Computed values

Within r2SCAN meta-GGA, TiZnSn6 [P-3] is found to have a ρ_calc of 5.75 g/cm^3, an E_hull (compound itself excluded from the hull) of 77 meV per atom, a cohesive energy Ec of 3.25 eV/atom and a density of states at the Fermi level of 0.16 per eV per atom.
Ta3Ni2Ga [P-1] was studied in r2SCAN meta-GGA, where its ρ_calc equals 13.83 g/cm^3, its E_hull (compound itself excluded from the hull) equals 3 meV per atom, its cohesive energy Ec equals 6.33 eV/atom and its density of states at the Fermi level equals 0.74 per eV per atom.